DFT results

bare Si(100), with buckled dimers (p(2×2)), surface Si atom (bonded to 3 Si, and to Cl of the adsorbate; 0.4 Å below the adsorbate-free surface's top heavy atom) beside intact adsorbed AlMe2Cl, coverage 0.85 per nm² by r2SCAN on r2SCAN+rVV10 geometries (remark: partly dissociated, with a bond stretched by over 18%; at best metastable, as a reacted form is lower) => ground-state Bader charge of Si 0.23 e, Q_Bader of Si (final state, incl. core-hole charge) -0.65 e
non-crystalline Si3N4 functionalized with NH2 at 4.3 groups/nm² and NH at 4.3 groups/nm², surface Si atom (bonded to 3 N, and to O of the adsorbate; 1.9 Å below the adsorbate-free surface's top heavy atom) beside adsorbed atomic O, adsorption density 0.86 nm⁻² by r2SCAN on r2SCAN+rVV10 geometries (remark: one small patch, and a learned potential made the glass; the surface is metastable, as it has a lower form; a bond of the surface opens) => ground-state Bader charge of Si 3.08 e, Q_Bader of Si (final state, incl. core-hole charge) 3.04 e
dehydrated amorphous SiO2 with strained, exposed Si sites and 1.4 free OH/nm², surface Si atom (bonded to 3 O, and to O of the adsorbate; 1.5 Å below the adsorbate-free surface's top heavy atom) beside reacted hexafluoroacetylacetone (enol) (split into C5HF6O2 (on Si) and H (on O)), adsorption density 0.69 nm⁻² by r2SCAN on r2SCAN+rVV10 geometries (remark: one small patch, and a learned potential made the glass; the surface is metastable, as it has a lower form; other products may be lower) => ground-state Bader charge of Si 3.24 e, Q_Bader of Si (final state, incl. core-hole charge) 3.50 e
4H-silicon carbide, B at the C position adjacent to O at the C position (B_C–O_C), 4H structure, charge state -1, at the carbon site coordinated by 4 silicon atoms at 1.89 Å by r²SCAN => Bader charge on a single Si atom at 3.2 Å from the defect centre 2.02 e, Bader charge on a single Si atom at 3.5 Å from the defect centre 2.49 e, average Bader charge of 2 C atoms 3.9 Å from the defect center -2.75 e, Bader charge on a single Si atom at 4.2 Å from the defect centre 2.73 e, Bader charge on a single C atom at 4.4 Å from the defect centre -2.66 e